Compound, System, Method, ∫(ρ↑ − ρ↓) dV over the atom's Voronoi cell [electrons]
elemental silicon (Si), "S_Si-C_i, charge +1, spin 1/2, about Cs symmetry, nucleus: Si with 1 C at 1.89 Å and 3 Si at 2.34 to 2.43 Å, 1.89 Å from the atom with the most spin", DD-PBE0 on HSE06 geometries, 0.017